First-principles data

Q: What does r²SCAN+U give for Sr₂SmCu₂TaO₈ (P4/mmm)?
A: The average partial charge on strontium by Bader partitioning is 1.65 e, the average partial charge on samarium by Bader partitioning is 2.18 e, the average partial charge on copper by Bader partitioning is 1.11 e, the average partial charge on tantalum by Bader partitioning is 3.02 e and the average partial charge on oxygen by Bader partitioning is -1.34 e.

Q: What does r2SCAN meta-GGA give for ZrRh₆In₅ (Cmmm)?
A: The average partial charge on zirconium by Bader partitioning is 1.72 e, the average partial charge on rhodium by Bader partitioning is -0.80 e and the average partial charge on indium by Bader partitioning is 0.61 e.

Q: What does r²SCAN+rVV10 give for ordered Sn₀.₈Ge₀.₂Te (I4)?
A: The average partial charge on tin by Bader partitioning is 0.68 e, the average partial charge on germanium by Bader partitioning is 0.43 e and the average partial charge on tellurium by Bader partitioning is -0.63 e.

Task: estimate the r2SCAN meta-GGA result for AgPdPt2O6 (Cmmm).
Answer: average partial charge on silver by Bader partitioning 0.95 e, average partial charge on palladium by Bader partitioning 0.99 e, average partial charge on platinum by Bader partitioning 1.65 e and average partial charge on oxygen by Bader partitioning -0.87 e